1. Sn3ZnO4 (Cmmm): PBEsol theoretical density 7.162 g/cm³, average nearest-neighbor distance 2.291 Å, lattice constant a 7.415 Å, length of lattice vector b 9.508 Å, unit cell dimension c 3.193 Å, ⟨d⟩ from the Sn site to its 6 NNs 2.513 Å
2. NiPd2Zn (P4/mmm): PBEsol theoretical density 10.70 g/cm³, average nearest-neighbor distance 2.571 Å, lattice constant a 4.249 Å, unit cell dimension c 2.897 Å, ⟨d⟩ from the Pd site to its 12 NNs 2.698 Å
3. Gd2S3-type Sc2O3 (Pnma): PBE theoretical density 4.306 g/cm³, average nearest-neighbor distance 2.132 Å, lattice constant a 8.279 Å, length of lattice vector b 3.069 Å, unit cell dimension c 8.372 Å, ⟨d⟩ from the Sc site to its 7 NNs 2.208 Å; vs experiment: Sc2O3 (cubic, Ia-3): density = 3.841 g/cm³ (theoretical density)
4. Y6InGaN8 (C2/m): PBE theoretical density 6.199 g/cm³, average nearest-neighbor distance 2.379 Å, lattice constant a 21.91 Å, length of lattice vector b 3.431 Å, unit cell dimension c 5.939 Å, conventional unit cell angle β 95.13 °